DFT results

Crystal & Symmetry & System & Functional & Remark & Result \\
\hline
hafnium & P6$_{3}$/mmc & migration of the Cl interstitial & RPBE on rescaled r2SCAN geometries & not checked against measurements & classical energy barrier to three-dimensional migration (no ZPE) 2.01 eV; energy barrier to diffusion in 3D with zero-point vibrational energy from r2SCAN 1.99 eV \\
titanium monosilicide & Pnma & migration of the S interstitial & r2SCAN & not checked against measurements & classical energy barrier to three-dimensional migration (no ZPE) 2.24 eV; migration energy for three-dimensional diffusion including zero-point energy 2.22 eV \\
Ti$_{2}$CN & I4$_{1}$/amd & migration of the B interstitial & RPBE on rescaled r2SCAN geometries & not checked against measurements & classical energy barrier to three-dimensional migration (no ZPE) 1.20 eV; energy barrier to diffusion in 3D with zero-point vibrational energy from r2SCAN 1.19 eV \\
Co & P63/mmc & C migration by the interstitial mechanism, ferromagnetic & PBEsol on rescaled RPBE geometries & the same calculation in RPBE missed its lab check on diffusivities & classical energy barrier to three-dimensional migration (no ZPE) 1.76 eV; migration energy E$_{m}$ for three-dimensional diffusion including RPBE ZPE 1.73 eV \\
Nb & Im-3m & Cl migration by the interstitial mechanism & PBEsol on rescaled r2SCAN geometries & not checked against measurements & classical energy barrier to three-dimensional migration (no ZPE) 1.09 eV; energy barrier to diffusion in 3D with zero-point vibrational energy from r2SCAN 1.07 eV \\
Ta$_{2}$AlC & P6$_{3}$/mmc & migration of the F interstitial & r2SCAN+rVV10 on rescaled r2SCAN geometries & not checked against measurements & classical energy barrier to three-dimensional migration (no ZPE) 8.16 eV; energy barrier to diffusion in 3D with zero-point vibrational energy from r2SCAN 8.19 eV \\
Ti$_{2}$AlN & P6$_{3}$/mmc & migration of the B interstitial & RPBE on rescaled r2SCAN geometries & not checked against measurements & classical energy barrier to three-dimensional migration (no ZPE) 4.50 eV; energy barrier to diffusion in 3D with zero-point vibrational energy from r2SCAN 4.53 eV \\
RhSi & Pnma & P migration by the interstitial mechanism, at rest P takes a site of Si and pushes that atom out & RPBE on rescaled r2SCAN geometries & not checked against measurements; the lowest interstitial has a host atom off its site, which may take a high barrier to reach; in the undisturbed crystal it would dissolve less, bind to vacancies more strongly and perhaps move faster; one hop wasn't confirmed by a DFT saddle, so a barrier may be higher; reaching this path from the most stable site may cost more & classical energy barrier to three-dimensional migration (no ZPE) 1.12 eV; energy barrier to diffusion in 3D with zero-point vibrational energy from r2SCAN 1.11 eV \\
ditantalum nitride & P-31m & migration of the S interstitial, at the energy minimum S displaces one N atom and sits on its lattice site & r2SCAN+rVV10 on rescaled r2SCAN geometries & not checked against measurements; the lowest interstitial has a host atom off its site, which may take a high barrier to reach; in the undisturbed crystal it would dissolve less, bind to vacancies more strongly and perhaps move faster; reaching this path from the most stable site may cost more & classical energy barrier to three-dimensional migration (no ZPE) 3.17 eV; energy barrier to diffusion in 3D with zero-point vibrational energy from r2SCAN 3.15 eV \\
MoN & Pnma & He migration by the interstitial mechanism & r2SCAN & not checked against measurements & classical energy barrier to three-dimensional migration (no ZPE) 1.70 eV; migration energy for three-dimensional diffusion including zero-point energy 1.67 eV \\
molybdenum phosphide & P-6m2 & migration of the B interstitial & PBEsol on rescaled r2SCAN geometries & not checked against measurements & classical energy barrier to three-dimensional migration (no ZPE) 1.92 eV; energy barrier to diffusion in 3D with zero-point vibrational energy from r2SCAN 1.94 eV \\
trinickel aluminide & Pm-3m & migration of the P interstitial, P kicks out Ni and takes its lattice site en route & r2SCAN & not checked against measurements; run without spin, though r2SCAN would give the crystal moments & classical energy barrier to three-dimensional migration (no ZPE) 1.74 eV; migration energy for three-dimensional diffusion including zero-point energy 1.69 eV \\
titanium disilicide & Cmcm & migration of the S interstitial, S kicks out Si and takes its lattice site en route & RPBE on rescaled r2SCAN geometries & not checked against measurements; an unconverged hop may be higher & classical energy barrier to three-dimensional migration (no ZPE) 1.25 eV; energy barrier to diffusion in 3D with zero-point vibrational energy from r2SCAN 1.22 eV \\
tantalum & Im-3m & migration of the Br interstitial & RPBE on rescaled r2SCAN geometries & not checked against measurements & classical energy barrier to three-dimensional migration (no ZPE) 0.62 eV; energy barrier to diffusion in 3D with zero-point vibrational energy from r2SCAN 0.60 eV \\
dinickel silicide & Pnma & migration of the He interstitial & r2SCAN & not checked against measurements; an unconverged hop may be higher & classical energy barrier to three-dimensional migration (no ZPE) 0.68 eV; migration energy for three-dimensional diffusion including zero-point energy 0.62 eV \\
iridium oxide & P4$_{2}$/mnm & migration of the Cl interstitial, at the energy minimum Cl displaces one O atom and sits on its lattice site & r2SCAN & not checked against measurements; an unconverged hop may be higher; a lower path may have been missed; reaching this path from the most stable site may cost more & classical energy barrier to three-dimensional migration (no ZPE) 1.01 eV; migration energy for three-dimensional diffusion including zero-point energy 1.01 eV \\
TaN & P-6m2 & Cl migration by the interstitial mechanism, at rest Cl takes a site of N and pushes that atom out & r2SCAN & not checked against measurements; the small cell strains the interstitial, raising its energy; the small cell strains the saddle, raising its energy; a lower path may have been missed; reaching this path from the most stable site may cost more & classical energy barrier to three-dimensional migration (no ZPE) 4.60 eV; migration energy for three-dimensional diffusion including zero-point energy 4.58 eV \\
W & Pm-3n & Br migration by the interstitial mechanism & RPBE on rescaled r2SCAN geometries & not checked against measurements; the small cell strains the saddle, raising its energy & classical energy barrier to three-dimensional migration (no ZPE) 0.72 eV; energy barrier to diffusion in 3D with zero-point vibrational energy from r2SCAN 0.70 eV \\
trinickel silicide & Pm-3m & migration of the P interstitial, P kicks out Ni and takes its lattice site en route & PBEsol on rescaled r2SCAN geometries & not checked against measurements; the small cell strains the interstitial, raising its energy; the small cell strains the saddle, raising its energy; one hop wasn't confirmed by a DFT saddle, so a barrier may be higher & classical energy barrier to three-dimensional migration (no ZPE) 0.51 eV; energy barrier to diffusion in 3D with zero-point vibrational energy from r2SCAN 0.48 eV \\
ZrSi2 & Cmcm & C migration by the interstitial mechanism & PBEsol on rescaled r2SCAN geometries & not checked against measurements; the barrier for three-dimensional diffusion is at rougher settings; one hop wasn't confirmed by a DFT saddle, so a barrier may be higher & classical energy barrier to three-dimensional migration (no ZPE) 1.53 eV; energy barrier to diffusion in 3D with zero-point vibrational energy from r2SCAN 1.48 eV \\
nickel monosilicide & Pnma & migration of the B interstitial & r2SCAN+rVV10 on rescaled r2SCAN geometries & not checked against measurements; the barrier for three-dimensional diffusion is at rougher settings; one hop wasn't confirmed by a DFT saddle, so a barrier may be higher & classical energy barrier to three-dimensional migration (no ZPE) 1.13 eV; energy barrier to diffusion in 3D with zero-point vibrational energy from r2SCAN 1.11 eV \\
cobalt aluminide & Pm-3m & migration of the P interstitial & RPBE on rescaled r2SCAN geometries & not checked against measurements; run without spin, though r2SCAN would give the crystal moments; the small cell strains the interstitial, raising its energy; the small cell strains the saddle, raising its energy & classical energy barrier to three-dimensional migration (no ZPE) 0.23 eV; energy barrier to diffusion in 3D with zero-point vibrational energy from r2SCAN 0.21 eV \\
Ni$_{2}$Al$_{3}$ & P-3m1 & migration of the S interstitial, at the energy minimum S displaces one Ni atom and sits on its lattice site & r2SCAN & not checked against measurements; the lowest interstitial has a host atom off its site, which may take a high barrier to reach; in the undisturbed crystal it would dissolve less, bind to vacancies more strongly and perhaps move faster; reaching this path from the most stable site may cost more & classical energy barrier to three-dimensional migration (no ZPE) 2.90 eV; migration energy for three-dimensional diffusion including zero-point energy 2.90 eV \\
vanadium aluminum carbide & P6$_{3}$/mmc & migration of the B interstitial & r2SCAN+rVV10 on rescaled r2SCAN geometries & not checked against measurements & classical energy barrier to three-dimensional migration (no ZPE) 2.81 eV; energy barrier to diffusion in 3D with zero-point vibrational energy from r2SCAN 2.85 eV \\